r2SCAN+rVV10 on rescaled r2SCAN geometries run on Ti2N in P42/mnm, S bound to the Ti vacancy, 5 Ti and 4 N around the sulfur atom (remark: not checked against measurements; the lowest interstitial has a host atom off its site, which may take a high barrier to reach; in the undisturbed crystal it would dissolve less, bind to vacancies more strongly and perhaps move faster) finished: Eb of interstitial S to the vacancy (no ZPE, Eb > 0 for attraction) = 1.44 eV, Eb(S–vacancy) for interstitial S (positive = bound, incl. r²SCAN ZPE) = 1.46 eV
r²SCAN run on TiC in Fm-3m, S bound to the C vacancy, nearest neighbors of S: 6 Ti (remark: not checked against measurements; the lowest interstitial has a host atom off its site, which may take a high barrier to reach; in the undisturbed crystal it would dissolve less, bind to vacancies much more strongly and perhaps move faster) finished: Eb of interstitial S to the vacancy (no ZPE, Eb > 0 for attraction) = 4.21 eV, interstitial S–vacancy binding energy including zero-point energy (positive = attractive) = 4.21 eV
PBEsol on rescaled r2SCAN geometries run on WC in P-6m2, S bound to the W vacancy, nearest neighbors of S: 2 C (remark: not checked against measurements) finished: Eb of interstitial S to the vacancy (no ZPE, Eb > 0 for attraction) = 5.82 eV, Eb(S–vacancy) for interstitial S (positive = bound, incl. r²SCAN ZPE) = 5.85 eV
r²SCAN run on Ta in Im-3m, S trapped at a vacancy, S next to 5 Ta (remark: not checked against measurements) finished: Eb of interstitial S to the vacancy (no ZPE, Eb > 0 for attraction) = 2.56 eV, interstitial S–vacancy binding energy including zero-point energy (positive = attractive) = 2.60 eV